Computed values

HSE06@PBE predicts that Pb3SSeTe [P3m1, No. 156] has a calculated band gap of 0.58 eV. revTPSS predicts that Hg2SeTe [P-4m2] (on the lattice of Cd2SeTe) has a calculated band gap of 0.00 eV.